Relaxed structures from a DFT study of these cases, among others:
- the reaction Sn(NMe2)2* + F* + HNMe2(g) → Sn(NMe2)3* + HF(g) at a top Sn atom (originally bonded to 6 F) on SnF4(001)
- the reaction Sn(NMe2)3* + F* → Sn vacancy + SnF(NMe2)3(g) at a top Sn atom (originally bonded to 6 F) on SnF4(001)
- the reaction Sn* + 4 F* → Sn vacancy + SnF4(g) at a top Sn atom (originally bonded to 6 F) on SnF4(001)
- the reaction Sn* + 4 F* + 3 HNMe2(g) → Sn vacancy + SnF(NMe2)3(g) + 3 HF(g) at a top Sn atom (originally bonded to 6 F) on SnF4(001)
- the etch reaction SnF4(s) + 3 HNMe2(g) → SnF(NMe2)3(g) + 3 HF(g) of bulk SnF4 (I4/mmm)
- the reaction Sn(NMe2)2* + F* + Ga(NMe2)3(g) → Sn(NMe2)3* + GaF(NMe2)2(g) at a top Sn atom (originally bonded to 6 F) on SnF4(001)
- the reaction Sn* + 4 F* + 3 Ga(NMe2)3(g) → Sn vacancy + SnF(NMe2)3(g) + 3 GaF(NMe2)2(g) at a top Sn atom (originally bonded to 6 F) on SnF4(001)
- a top Sn atom (originally bonded to 6 F) carrying 2 NMe2 (the surface has 2 F fewer) on SnF4(001)

They can include metastable forms and reference structures, such as a clean host or a free molecule. Learned potentials proposed many of the starting structures, and made any amorphous part.

A slab (C6F117H18N3Sn30), relaxed in r2SCAN+rVV10 with the first 40 atoms held:
174
Lattice="12.8433 0 0 0.0001 12.8432 0 0 0 30" pbc="T T F"
F 6.421 -0.001 6
F 2.568 1.284 6
F 11.558 2.568 6
F 7.705 3.852 6
F 3.853 5.136 6
F 0 6.421 6
F 8.99 7.705 6
F 5.137 8.99 6
F 1.284 10.274 6
F 10.274 11.558 6
Sn 6.421 -0.001 7.871
F 4.495 0.642 7.851
F 10.916 0.641 7.852
Sn 2.568 1.284 7.872
F 0.641 1.926 7.852
F 7.064 1.926 7.851
Sn 11.558 2.568 7.872
F 3.21 3.21 7.852
F 9.632 3.211 7.852
Sn 7.705 3.852 7.872
F 5.779 4.495 7.852
F 12.201 4.494 7.852
Sn 3.852 5.137 7.872
F 1.926 5.779 7.852
F 8.348 5.779 7.852
Sn -0.001 6.421 7.871
F 4.495 7.063 7.851
F 10.916 7.063 7.852
Sn 8.99 7.705 7.872
F 0.642 8.347 7.852
F 7.063 8.348 7.852
Sn 5.137 8.989 7.872
F 3.21 9.632 7.852
F 9.633 9.632 7.852
Sn 1.284 10.274 7.872
F 5.779 10.916 7.852
F 12.201 10.916 7.852
Sn 10.274 11.558 7.872
F 1.927 12.2 7.852
F 8.348 12.2 7.852
F 0.035 0.015 9.803
F 6.417 0.005 9.76
F 2.579 1.285 9.762
F 8.966 1.308 9.754
F 11.551 2.572 9.761
F 1.282 3.834 9.803
F 7.705 3.844 9.762
F 3.857 5.127 9.762
F 10.267 5.141 9.817
F 0.003 6.415 9.761
F 2.586 7.716 9.816
F 8.985 7.7 9.761
F 5.138 8.994 9.763
F 11.556 8.976 9.786
F 1.289 10.278 9.761
F 7.686 10.262 9.817
F 10.265 11.568 9.762
F 5.152 2.566 9.855
F 6.415 6.422 9.851
F 3.854 11.558 9.85
F 10.932 0.676 11.623
Sn 8.998 1.292 11.64
F 12.211 10.914 11.631
Sn 0 0.001 11.694
F 0.64 1.924 11.74
Sn 5.131 2.572 11.745
F 3.199 3.188 11.721
F 9.613 3.216 11.722
Sn 1.28 3.857 11.691
F 12.186 4.465 11.693
Sn 10.274 5.145 11.707
F 8.338 5.749 11.719
F 1.936 5.782 11.671
Sn 6.421 6.421 11.741
F 4.489 7.037 11.732
F 10.933 7.068 11.698
Sn 2.571 7.704 11.707
F 0.643 8.353 11.694
F 7.072 8.353 11.738
Sn 11.565 8.991 11.677
F 3.184 9.638 11.721
F 9.632 9.624 11.669
Sn 7.709 10.273 11.707
Sn 3.849 11.552 11.74
F 8.298 12.224 11.661
F 4.513 0.631 11.757
F 7.058 1.89 11.779
F 5.821 4.474 11.756
F 5.801 10.967 11.755
F 1.932 12.242 11.753
F 9.078 1.205 13.519
F 10.219 11.57 13.485
F 5.092 2.483 13.628
F 1.288 3.953 13.566
F 10.269 5.115 13.587
F 6.467 6.394 13.623
F 2.528 7.707 13.592
F 9.058 7.696 13.62
F 5.134 8.992 13.616
F 11.576 9.076 13.566
F 7.768 10.371 13.598
F 3.845 11.578 13.62
F 12.72 12.746 13.579
F 3.956 5.049 13.731
F 12.792 6.432 13.675
F 1.216 10.346 13.736
F 2.298 1.413 13.936
F 11.742 2.493 13.886
F 7.609 3.567 14.083
H 6.471 1.13 14.777
H 8.126 0.819 15.327
Sn 10.309 11.524 15.358
F 8.436 5.719 15.509
F 1.933 5.753 15.458
F 4.53 7.133 15.459
Sn 9.01 7.643 15.513
F 7.12 8.33 15.492
Sn 5.211 9.088 15.523
F 9.771 9.59 15.459
F 10.652 0.622 15.622
C 7.084 0.863 15.634
Sn 3.915 5.225 15.616
Sn 0.012 6.386 15.565
F 10.976 7.159 15.631
F 0.621 8.371 15.604
F 3.194 9.561 15.63
Sn 1.332 10.286 15.617
F 5.792 10.906 15.614
F 11.851 4.622 15.706
F 2.111 12.145 15.744
Sn 2.21 1.45 15.821
Sn 11.735 2.537 15.774
F 9.699 3.079 15.801
F 3.533 3.232 15.85
F 12.16 10.976 15.783
F 4.251 0.777 15.919
F 0.939 3.103 15.928
F 5.85 4.67 15.904
F 0.217 0.885 16.026
Sn 7.737 3.793 15.971
H 6.775 12.731 16.011
N 6.949 1.896 16.701
F 9.21 11.687 16.881
F 0.154 6.389 17.439
F 8.997 7.774 17.387
F 5.173 8.852 17.404
H 8.905 1.582 17.506
F 3.656 5.479 17.465
F 1.239 10.275 17.501
Sn 4.954 1.608 17.674
F 11.579 2.476 17.657
F 8.071 4.405 17.737
H 4.842 11.44 17.737
C 7.867 1.523 17.832
N 2.699 1.574 17.864
H 7.667 0.494 18.129
H 2.461 3.686 18.077
H 2.654 12.296 18.131
F 5.089 3.314 18.534
H 6.401 11.305 18.544
H 1.151 0.299 18.552
C 2.242 0.351 18.582
H 1.059 2.709 18.597
C 2.148 2.768 18.562
H 7.72 2.206 18.666
C 5.361 11.634 18.675
N 5.248 0.191 19.051
H 4.908 11.006 19.45
H 2.578 0.407 19.616
H 2.542 2.769 19.58
H 6.988 0.24 20.288
C 5.926 0.524 20.292
H 5.857 1.593 20.502
H 5.445 12.828 21.116

A slab (C6F117H18N3Sn30), relaxed in r2SCAN+rVV10 with the first 40 atoms held:
174
Lattice="12.8433 0 0 0.0001 12.8432 0 0 0 30" pbc="T T F"
F 6.421 -0.001 6
F 2.568 1.284 6
F 11.558 2.568 6
F 7.705 3.852 6
F 3.853 5.136 6
F 0 6.421 6
F 8.99 7.705 6
F 5.137 8.99 6
F 1.284 10.274 6
F 10.274 11.558 6
Sn 6.421 -0.001 7.871
F 4.495 0.642 7.851
F 10.916 0.641 7.852
Sn 2.568 1.284 7.872
F 0.641 1.926 7.852
F 7.064 1.926 7.851
Sn 11.558 2.568 7.872
F 3.21 3.21 7.852
F 9.632 3.211 7.852
Sn 7.705 3.852 7.872
F 5.779 4.495 7.852
F 12.201 4.494 7.852
Sn 3.852 5.137 7.872
F 1.926 5.779 7.852
F 8.348 5.779 7.852
Sn -0.001 6.421 7.871
F 4.495 7.063 7.851
F 10.916 7.063 7.852
Sn 8.99 7.705 7.872
F 0.642 8.347 7.852
F 7.063 8.348 7.852
Sn 5.137 8.989 7.872
F 3.21 9.632 7.852
F 9.633 9.632 7.852
Sn 1.284 10.274 7.872
F 5.779 10.916 7.852
F 12.201 10.916 7.852
Sn 10.274 11.558 7.872
F 1.927 12.2 7.852
F 8.348 12.2 7.852
F 0.012 0.019 9.785
F 2.574 1.272 9.761
F 8.982 1.31 9.786
F 5.132 2.58 9.841
F 11.561 2.569 9.76
F 1.284 3.837 9.842
F 7.709 3.853 9.762
F 3.852 5.14 9.762
F 10.279 5.127 9.838
F 0.008 6.416 9.761
F 6.407 6.429 9.849
F 8.982 7.704 9.761
F 5.136 9.001 9.762
F 11.576 8.953 9.77
F 1.295 10.276 9.761
F 7.667 10.264 9.753
F 10.262 11.561 9.762
F 6.409 12.841 9.759
F 2.586 7.726 9.858
F 3.855 11.54 9.862
F 9.627 9.599 11.608
Sn 7.71 10.266 11.639
F 12.214 10.9 11.6
F 8.275 12.215 11.627
F 4.517 0.635 11.738
F 10.916 0.682 11.66
Sn 8.98 1.288 11.676
F 0.657 1.905 11.738
F 7.054 1.908 11.714
Sn 5.133 2.579 11.732
F 3.193 3.166 11.735
Sn 1.281 3.849 11.732
F 5.789 4.499 11.73
F 12.195 4.465 11.726
Sn 10.274 5.135 11.728
F 1.938 5.776 11.704
F 8.357 5.796 11.695
Sn 6.428 6.421 11.74
F 10.942 7.061 11.712
Sn 2.572 7.701 11.748
F 0.649 8.363 11.73
F 7.017 8.373 11.723
Sn 11.564 8.983 11.66
F 1.913 12.21 11.739
Sn 12.83 12.839 11.674
F 9.664 3.192 11.751
F 4.51 7.099 11.772
F 3.224 9.635 11.793
F 5.792 10.944 11.792
Sn 3.842 11.562 11.751
F 10.175 11.566 13.412
F 11.554 9.092 13.549
F 7.815 10.3 13.526
F 12.688 12.675 13.547
F 8.928 1.163 13.558
F 5.158 2.512 13.61
F 1.326 3.9 13.615
F 10.299 5.163 13.608
F 6.454 6.468 13.622
F 2.548 7.709 13.632
F 8.989 7.711 13.647
F 3.84 11.671 13.633
F 7.808 3.902 13.685
F 3.898 5.082 13.663
F 0.01 6.378 13.688
F 11.848 2.489 13.828
F 2.287 1.272 13.934
F 1.324 10.329 13.854
F 5.101 9.31 14.085
H 5.758 11.88 14.782
H 7.255 11.121 15.347
Sn 10.297 11.57 15.283
F 9.719 9.64 15.442
F 10.672 0.655 15.493
F 4.525 7.066 15.483
Sn 9 7.675 15.538
F 9.795 3.127 15.592
Sn 7.827 3.729 15.585
F 5.89 4.54 15.628
Sn 3.953 5.125 15.556
F 1.972 5.737 15.579
F 8.428 5.76 15.609
Sn 0.017 6.338 15.579
F 10.958 7.126 15.593
F 0.565 8.315 15.571
C 6.398 11.72 15.644
F 7.162 1.936 15.661
Sn 11.771 2.484 15.72
F 3.433 3.153 15.676
F 11.91 4.57 15.69
F 7.098 8.414 15.668
Sn 1.262 10.206 15.735
F 12.133 10.995 15.685
Sn 2.245 1.433 15.815
F 4.251 0.689 15.92
F 0.263 0.812 15.86
Sn 5.107 9.006 15.968
F 3.074 9.373 16.006
F 2.232 11.965 15.958
H 6.746 12.683 16.023
F 0.953 3.04 16.086
N 5.653 10.983 16.706
F 9.284 11.776 16.859
F 3.891 5.159 17.442
F 9.058 7.868 17.411
F 7.89 3.948 17.468
F 0.094 6.387 17.456
H 7.376 10.002 17.522
F 11.55 2.367 17.589
F 0.844 10.159 17.57
F 5.107 8.282 17.723
Sn 4.268 12.449 17.683
H 6.079 2.021 17.759
C 6.602 10.702 17.839
N 2.548 1.046 17.863
H 3.846 2.732 18.083
H 7.092 11.631 18.129
H 1.056 12.389 18.122
H 2.151 3.028 18.511
F 3.323 11.018 18.544
C 1.374 0.478 18.577
H 7.371 1.142 18.57
H 0.555 1.199 18.58
C 2.965 2.301 18.551
C 6.354 1.54 18.696
H 6.06 10.269 18.676
N 5.387 0.519 19.066
H 6.391 2.311 19.474
H 1.677 0.271 19.605
H 3.201 2.069 19.589
H 6.711 12.222 20.294
C 5.708 12.669 20.302
H 4.981 11.882 20.512
H 5.675 0.545 21.13

A slab (C6F117H18N3Sn30), relaxed in r2SCAN+rVV10 with the first 40 atoms held:
174
Lattice="12.8433 0 0 0.0001 12.8432 0 0 0 30" pbc="T T F"
F 6.421 -0.001 6
F 2.568 1.284 6
F 11.558 2.568 6
F 7.705 3.852 6
F 3.853 5.136 6
F 0 6.421 6
F 8.99 7.705 6
F 5.137 8.99 6
F 1.284 10.274 6
F 10.274 11.558 6
Sn 6.421 -0.001 7.871
F 4.495 0.642 7.851
F 10.916 0.641 7.852
Sn 2.568 1.284 7.872
F 0.641 1.926 7.852
F 7.064 1.926 7.851
Sn 11.558 2.568 7.872
F 3.21 3.21 7.852
F 9.632 3.211 7.852
Sn 7.705 3.852 7.872
F 5.779 4.495 7.852
F 12.201 4.494 7.852
Sn 3.852 5.137 7.872
F 1.926 5.779 7.852
F 8.348 5.779 7.852
Sn -0.001 6.421 7.871
F 4.495 7.063 7.851
F 10.916 7.063 7.852
Sn 8.99 7.705 7.872
F 0.642 8.347 7.852
F 7.063 8.348 7.852
Sn 5.137 8.989 7.872
F 3.21 9.632 7.852
F 9.633 9.632 7.852
Sn 1.284 10.274 7.872
F 5.779 10.916 7.852
F 12.201 10.916 7.852
Sn 10.274 11.558 7.872
F 1.927 12.2 7.852
F 8.348 12.2 7.852
F 2.579 1.28 9.762
F 5.155 2.554 9.837
F 11.554 2.565 9.761
F 1.278 3.847 9.81
F 7.702 3.845 9.762
F 3.856 5.132 9.761
F 10.266 5.127 9.832
F -0.001 6.422 9.761
F 6.429 6.413 9.82
F 2.567 7.705 9.777
F 8.986 7.71 9.761
F 5.136 8.999 9.761
F 11.558 8.99 9.8
F 1.293 10.277 9.761
F 7.696 10.298 9.827
F 3.869 11.566 9.803
F 10.27 11.561 9.762
F 6.416 12.842 9.761
F 12.841 12.839 9.778
F 8.954 1.284 9.862
F 10.913 0.646 11.675
F 0.645 1.925 11.683
Sn 5.136 2.574 11.726
F 3.208 3.209 11.699
F 9.641 3.21 11.736
Sn 1.279 3.848 11.701
F 5.786 4.497 11.717
F 12.199 4.486 11.714
Sn 10.272 5.136 11.723
F 1.924 5.77 11.67
F 8.343 5.774 11.723
Sn 6.421 6.422 11.712
F 4.493 7.064 11.679
F 10.916 7.059 11.689
Sn 2.565 7.696 11.666
F 0.647 8.359 11.69
F 7.037 8.355 11.69
Sn 11.556 8.988 11.69
F 3.211 9.626 11.681
F 9.634 9.635 11.687
Sn 7.708 10.272 11.716
F 12.236 10.9 11.69
Sn 3.841 11.554 11.691
F 1.927 12.215 11.675
Sn 12.832 12.841 11.667
F 4.529 0.627 11.762
Sn 8.991 1.286 11.752
F 7.045 1.88 11.798
F 5.783 10.955 11.76
F 8.299 12.215 11.78
F 12.817 0.028 13.545
F 2.543 7.652 13.548
F 9.047 1.289 13.636
F 5.098 2.606 13.61
F 1.328 3.867 13.592
F 10.301 5.143 13.611
F 6.391 6.462 13.6
F 8.959 7.691 13.631
F 11.563 8.946 13.574
F 7.699 10.225 13.598
F 10.352 11.524 13.647
F 3.824 11.561 13.583
F 2.538 1.263 13.665
F 11.686 2.581 13.742
F 7.723 3.857 13.717
F 3.887 5.209 13.694
F 12.834 6.403 13.672
F 5.033 9.006 13.669
F 1.431 10.35 13.7
F 4.647 0.624 15.406
F 5.815 11.094 15.402
Sn 2.639 1.218 15.544
F 8.308 5.751 15.539
Sn 8.93 7.666 15.519
Sn 5.058 9.131 15.548
F 12.189 10.801 15.532
Sn 10.253 11.54 15.55
F 11.069 0.619 15.635
Sn 11.63 2.563 15.628
F 3.246 3.209 15.61
Sn 7.707 3.741 15.616
Sn 3.882 5.186 15.577
F 1.958 5.857 15.593
Sn 12.836 6.479 15.556
F 10.869 7.011 15.633
F 0.522 8.429 15.564
F 6.99 8.4 15.589
F 2.999 9.058 15.629
F 9.662 9.544 15.608
Sn 1.331 10.352 15.582
F 1.332 12.454 15.614
F 9.71 3.205 15.657
F 5.777 4.535 15.683
F 12.239 4.522 15.672
F 8.42 12.074 15.657
F 7.01 1.969 15.782
F 0.814 2.129 15.82
F 4.65 7.097 15.819
F 3.315 11.327 16.174
Sn 4.972 12.166 16.966
H 7.877 0.539 17.31
F 0.063 6.494 17.438
F 8.843 7.669 17.408
H 7.265 10.15 17.444
F 10.46 11.482 17.442
F 11.651 2.533 17.516
F 7.803 4.013 17.493
F 3.775 5.142 17.467
N 5.155 9.86 17.544
F 1.233 10.262 17.475
N 3.225 0.829 17.553
H 4.653 2.414 17.574
C 3.79 2.074 18.142
H 3.152 9.441 18.114
C 6.526 9.67 18.087
H 1.73 12.244 18.078
H 3.035 2.862 18.173
H 6.776 8.613 18.18
C 7.575 0.281 18.319
N 6.123 0.161 18.401
C 2.09 0.374 18.396
H 1.267 1.094 18.362
C 4.164 9.257 18.463
H 4.326 8.179 18.556
H 8.106 12.219 18.636
H 7.861 1.104 18.983
H 6.57 10.125 19.077
H 4.111 1.861 19.161
H 2.433 0.312 19.431
H 4.292 9.705 19.451
C 5.672 12.669 19.745
H 4.592 12.494 19.779
H 6.174 11.792 20.176
H 5.891 0.676 20.401

A slab (C6F117H18N3Sn30), relaxed in r2SCAN+rVV10 with the first 40 atoms held:
174
Lattice="12.8433 0 0 0.0001 12.8432 0 0 0 30" pbc="T T F"
F 6.421 -0.001 6
F 2.568 1.284 6
F 11.558 2.568 6
F 7.705 3.852 6
F 3.853 5.136 6
F 0 6.421 6
F 8.99 7.705 6
F 5.137 8.99 6
F 1.284 10.274 6
F 10.274 11.558 6
Sn 6.421 -0.001 7.871
F 4.495 0.642 7.851
F 10.916 0.641 7.852
Sn 2.568 1.284 7.872
F 0.641 1.926 7.852
F 7.064 1.926 7.851
Sn 11.558 2.568 7.872
F 3.21 3.21 7.852
F 9.632 3.211 7.852
Sn 7.705 3.852 7.872
F 5.779 4.495 7.852
F 12.201 4.494 7.852
Sn 3.852 5.137 7.872
F 1.926 5.779 7.852
F 8.348 5.779 7.852
Sn -0.001 6.421 7.871
F 4.495 7.063 7.851
F 10.916 7.063 7.852
Sn 8.99 7.705 7.872
F 0.642 8.347 7.852
F 7.063 8.348 7.852
Sn 5.137 8.989 7.872
F 3.21 9.632 7.852
F 9.633 9.632 7.852
Sn 1.284 10.274 7.872
F 5.779 10.916 7.852
F 12.201 10.916 7.852
Sn 10.274 11.558 7.872
F 1.927 12.2 7.852
F 8.348 12.2 7.852
F 12.828 0.02 9.794
F 2.577 1.278 9.761
F 8.981 1.283 9.817
F 11.557 2.572 9.762
F 1.299 3.838 9.825
F 7.696 3.85 9.761
F 3.856 5.133 9.761
F 10.268 5.148 9.8
F 0.003 6.419 9.761
F 6.416 6.428 9.842
F 2.573 7.688 9.819
F 8.983 7.711 9.762
F 5.139 9 9.761
F 11.565 8.979 9.797
F 1.296 10.28 9.761
F 7.677 10.276 9.821
F 3.885 11.565 9.768
F 10.264 11.554 9.761
F 6.417 12.837 9.76
F 5.127 2.558 9.873
F 1.921 12.228 11.641
Sn 12.837 0.001 11.685
F 10.91 0.629 11.686
Sn 8.99 1.29 11.707
F 0.658 1.918 11.735
F 7.046 1.868 11.741
F 9.607 3.221 11.683
Sn 1.284 3.853 11.715
F 5.758 4.499 11.732
F 12.202 4.506 11.673
Sn 10.274 5.137 11.69
F 1.957 5.77 11.703
F 8.353 5.789 11.703
Sn 6.423 6.416 11.733
F 10.924 7.066 11.71
Sn 2.57 7.7 11.71
F 0.649 8.362 11.696
F 7.013 8.37 11.736
Sn 11.563 8.991 11.688
F 3.245 9.614 11.657
F 9.633 9.624 11.671
Sn 7.709 10.267 11.71
F 12.212 10.912 11.664
Sn 3.835 11.552 11.653
F 8.308 12.21 11.72
F 4.529 0.613 11.769
Sn 5.132 2.567 11.764
F 3.199 3.184 11.757
F 4.503 7.082 11.751
F 5.788 10.961 11.796
F 3.694 11.505 13.525
F 8.995 1.234 13.592
F 5.185 2.53 13.645
F 11.477 2.586 13.568
F 7.698 3.832 13.649
F 1.235 3.886 13.598
F 10.303 5.15 13.578
F 0.115 6.449 13.626
F 6.428 6.433 13.616
F 8.923 7.729 13.624
F 2.588 7.769 13.596
F 11.557 9.024 13.578
F 7.797 10.317 13.598
F 10.315 11.516 13.626
F 12.837 12.798 13.572
F 3.805 5.106 13.736
F 1.278 10.292 13.686
F 2.721 1.332 13.912
F 5.324 9.228 14.042
H 6.292 11.544 14.617
H 4.681 11.983 15.206
F 0.559 1.881 15.35
F 10.966 7.057 15.352
F 10.889 0.63 15.548
Sn 11.549 2.602 15.459
F 12.283 4.509 15.546
F 8.298 5.701 15.478
Sn 0.046 6.463 15.515
F 4.606 7.091 15.491
Sn 9.014 7.562 15.504
Sn 10.311 11.513 15.508
C 5.73 11.919 15.465
F 9.678 3.296 15.576
Sn 7.648 3.705 15.551
F 5.724 4.406 15.598
Sn 3.875 5.208 15.626
F 0.601 8.433 15.605
F 9.611 9.56 15.59
Sn 1.373 10.323 15.569
H 6.08 0.067 15.737
F 7.249 1.845 15.715
F 1.999 6.029 15.682
F 3.247 9.603 15.73
F 12.261 10.982 15.666
F 8.377 12.095 15.731
F 2.072 12.215 15.669
Sn 2.521 1.437 15.804
F 2.823 3.473 15.793
F 7.168 8.296 15.848
Sn 5.245 9.009 15.935
F 4.33 1.298 16.392
N 5.868 10.972 16.613
F 11.588 2.537 17.344
H 3.88 11.28 17.343
F 7.745 3.987 17.425
F 12.72 6.491 17.386
F 9.3 7.459 17.363
F 3.952 5.29 17.501
F 1.279 10.332 17.46
F 1.82 1.335 17.565
N 10.033 11.404 17.605
F 4.923 8.446 17.719
Sn 7.786 11.341 17.65
C 4.907 11.372 17.697
H 10.017 0.688 17.851
H 10.352 9.303 17.858
H 7.927 1.556 17.993
H 5.071 12.418 17.956
H 11.767 10.344 18.213
H 11.581 12.756 18.154
C 10.682 10.245 18.282
C 10.5 12.655 18.272
F 7.782 9.589 18.423
H 6.285 1.498 18.627
H 5.033 10.721 18.56
C 7.33 1.239 18.845
N 7.529 12.666 19.134
H 10.39 10.263 19.333
H 10.252 12.595 19.331
H 7.649 1.821 19.715
H 5.7 12.451 20.23
C 6.769 12.21 20.293
H 6.88 11.134 20.438
H 7.17 12.713 21.18

A slab (C6F117H18N3Sn30), relaxed in r2SCAN+rVV10 with the first 40 atoms held:
174
Lattice="12.8433 0 0 0.0001 12.8432 0 0 0 30" pbc="T T F"
F 6.421 -0.001 6
F 2.568 1.284 6
F 11.558 2.568 6
F 7.705 3.852 6
F 3.853 5.136 6
F 0 6.421 6
F 8.99 7.705 6
F 5.137 8.99 6
F 1.284 10.274 6
F 10.274 11.558 6
Sn 6.421 -0.001 7.871
F 4.495 0.642 7.851
F 10.916 0.641 7.852
Sn 2.568 1.284 7.872
F 0.641 1.926 7.852
F 7.064 1.926 7.851
Sn 11.558 2.568 7.872
F 3.21 3.21 7.852
F 9.632 3.211 7.852
Sn 7.705 3.852 7.872
F 5.779 4.495 7.852
F 12.201 4.494 7.852
Sn 3.852 5.137 7.872
F 1.926 5.779 7.852
F 8.348 5.779 7.852
Sn -0.001 6.421 7.871
F 4.495 7.063 7.851
F 10.916 7.063 7.852
Sn 8.99 7.705 7.872
F 0.642 8.347 7.852
F 7.063 8.348 7.852
Sn 5.137 8.989 7.872
F 3.21 9.632 7.852
F 9.633 9.632 7.852
Sn 1.284 10.274 7.872
F 5.779 10.916 7.852
F 12.201 10.916 7.852
Sn 10.274 11.558 7.872
F 1.927 12.2 7.852
F 8.348 12.2 7.852
F 8.993 1.259 9.745
F 2.565 1.286 9.763
F 5.111 2.544 9.8
F 11.556 2.561 9.761
F 7.705 3.845 9.762
F 1.284 3.857 9.829
F 3.851 5.14 9.761
F 10.306 5.159 9.777
F 6.412 6.446 9.757
F 12.84 6.428 9.762
F 2.579 7.705 9.836
F 8.99 7.713 9.761
F 5.149 8.996 9.761
F 1.28 10.269 9.762
F 7.737 10.269 9.849
F 3.836 11.575 9.842
F 10.269 11.559 9.762
F 6.427 12.834 9.759
F 12.842 12.829 9.84
F 11.534 8.999 9.874
Sn 8.998 1.289 11.631
F 9.655 3.208 11.608
F 5.757 4.499 11.615
F 8.361 5.805 11.623
Sn 6.423 6.419 11.645
Sn 0.003 0.005 11.731
F 10.894 0.592 11.713
F 0.62 1.938 11.694
F 7.043 1.856 11.654
Sn 5.134 2.571 11.69
F 3.215 3.216 11.728
Sn 1.284 3.854 11.719
F 12.198 4.512 11.718
Sn 10.278 5.141 11.667
F 1.933 5.778 11.71
F 4.517 7.089 11.723
Sn 2.57 7.705 11.727
F 0.644 8.344 11.715
F 7.081 8.336 11.73
F 3.255 9.614 11.724
Sn 7.701 10.272 11.739
F 5.783 10.947 11.69
Sn 3.846 11.557 11.733
F 1.921 12.188 11.729
F 4.53 0.638 11.763
F 10.876 7.075 11.754
Sn 11.561 8.994 11.764
F 9.633 9.66 11.811
F 12.174 10.927 11.772
F 8.341 12.212 11.762
F 7.68 3.776 13.423
F 8.965 1.368 13.515
F 6.515 6.291 13.524
F 12.813 0.012 13.612
F 2.504 1.301 13.64
F 11.547 2.536 13.641
F 5.233 2.615 13.58
F 1.275 3.877 13.604
F 10.155 5.101 13.555
F 2.577 7.687 13.613
F 11.597 8.968 13.646
F 7.556 10.353 13.613
F 3.916 11.547 13.613
F 3.881 5.216 13.671
F 12.812 6.411 13.683
F 1.39 10.228 13.667
F 5.277 8.928 13.833
F 8.919 7.933 13.947
F 9.959 11.38 14.258
H 7.606 12.231 14.951
Sn 7.75 3.984 15.285
H 8.377 0.895 15.472
Sn 2.687 1.26 15.538
Sn 11.599 2.504 15.532
F 9.608 3.189 15.479
F 3.205 3.264 15.528
F 5.865 4.701 15.508
F 12.33 10.993 15.527
F 4.531 0.758 15.574
F 0.673 1.909 15.573
F 12.186 4.461 15.558
Sn 3.829 5.163 15.56
F 1.881 5.743 15.636
Sn 12.772 6.417 15.574
F 10.823 6.936 15.611
F 0.651 8.325 15.599
Sn 1.355 10.251 15.56
F 2.011 12.164 15.614
F 10.93 0.604 15.686
F 6.841 7.543 15.728
Sn 5.289 8.925 15.72
F 3.309 9.593 15.656
C 7.765 0.058 15.792
F 8.536 5.684 15.757
F 4.253 7.132 15.784
Sn 8.95 7.869 15.833
F 5.733 10.915 16.002
H 6.802 0.432 16.147
Sn 10.37 11.445 16.122
F 10.315 9.387 16.167
F 7.869 9.616 16.198
F 7.304 2.91 16.764
N 8.473 12.184 16.891
F 2.486 1.363 17.419
F 11.45 2.616 17.406
F 3.967 5.065 17.439
F 1.377 10.195 17.445
F 12.811 6.409 17.452
H 9.499 1.061 17.647
F 8.993 7.419 17.66
H 4.584 12.652 17.667
N 5.527 9.085 17.809
Sn 6.999 10.806 17.793
F 11.173 11.535 17.841
H 3.869 10.432 17.94
C 8.782 0.312 17.986
H 6.963 7.555 18.186
H 7.862 0.825 18.266
H 3.491 8.741 18.321
H 5.257 7.062 18.401
C 4.24 9.53 18.418
H 5.402 1.099 18.543
C 5.983 7.868 18.526
C 4.992 0.082 18.637
H 9.203 12.627 18.839
F 8.274 9.94 18.944
N 5.981 11.958 19.077
H 4.166 0.123 19.355
H 4.412 9.744 19.472
H 6.056 8.118 19.586
H 7.034 0.45 20.364
C 6.591 12.288 20.355
H 7.366 11.567 20.617
H 5.821 12.261 21.135

A molecule (C6FH18N3Sn), relaxed in r2SCAN+rVV10:
29
C6FH18N3Sn
Sn -0.068 0.346 0.161
F -0.411 2.087 0.979
N -1.695 -0.804 0.433
C -2.993 -0.167 0.295
C -1.673 -1.807 1.484
H -2.977 0.571 -0.51
H -3.326 0.343 1.21
H -3.747 -0.921 0.039
H -0.674 -2.237 1.577
H -1.974 -1.41 2.466
H -2.367 -2.619 1.233
N 0.284 0.628 -1.798
C -0.778 0.347 -2.747
C 1.079 1.784 -2.173
H -1.369 -0.508 -2.413
H -0.344 0.095 -3.722
H -1.457 1.2 -2.9
H 1.871 1.962 -1.443
H 1.557 1.602 -3.144
H 0.488 2.707 -2.259
N 1.535 -0.466 1.064
C 1.656 -0.283 2.5
C 2.817 -0.425 0.384
H 2.122 0.674 2.777
H 2.269 -1.088 2.923
H 0.675 -0.326 2.979
H 3.376 0.505 0.572
H 2.68 -0.533 -0.693
H 3.443 -1.257 0.728
